DFT results

Crystal	Method	Remark	RI at 633 nm
amorphous Si–La–O (21.7 at.% Si, 13.9 at.% La and 64.3 at.% O)	r²SCAN with HSE06's shift	a learned potential made the glass	1.747
amorphous Zn–Ge–In–Si–O (13.9 at.% Zn, 10.7 at.% Ge, 10.3 at.% In, 4.8 at.% Si and 60.3 at.% O)	r²SCAN with HSE06's shift	a learned potential made the glass	1.876
amorphous Sn–Ge–Ga–Hf–O (17.1 at.% Sn, 9.2 at.% Ge, 4.8 at.% Ga, 3.1 at.% Hf and 65.9 at.% O)	r²SCAN with HSE06's shift	a learned potential made the glass	1.981
amorphous Ga–Sn–In–O (14.3 at.% Ga, 12.4 at.% Sn, 10.9 at.% In and 62.5 at.% O)	r²SCAN with HSE06's shift	a learned potential made the glass	2.035
amorphous In–Zn–Sn–O (18.2 at.% In, 12.1 at.% Zn, 10.1 at.% Sn and 59.6 at.% O)	r²SCAN with HSE06's shift	a learned potential made the glass	2.107
amorphous In–Zn–Zr–O (29.7 at.% In, 7.3 at.% Zn, 3.7 at.% Zr and 59.3 at.% O)	r²SCAN with HSE06's shift	a learned potential made the glass	2.124
amorphous Sn65Zn23Ga12 oxide	r²SCAN with HSE06's shift	a learned potential made the glass	2.049
amorphous Zn69Al19In12 oxide	r²SCAN with HSE06's shift	a learned potential made the glass	1.956
amorphous In–Ga–Zn–O (23.3 at.% In, 10 at.% Ga, 8.3 at.% Zn and 58.3 at.% O)	r²SCAN with HSE06's shift	a learned potential made the glass	2.081
amorphous In–Zn–O (34 at.% In, 7.5 at.% Zn and 58.5 at.% O)	r²SCAN with HSE06's shift	a learned potential made the glass	2.177
amorphous SiB:H (20 at.% Si, 60 at.% B and 20 at.% H, density 1.892 g/cm³)	r²SCAN with HSE06's shift	a learned potential made the glass; this method failed a lab check: refractive index	3.052
amorphous In–Zn–O (33 at.% In, 8.8 at.% Zn and 58.2 at.% O)	r²SCAN with HSE06's shift	a learned potential made the glass	2.167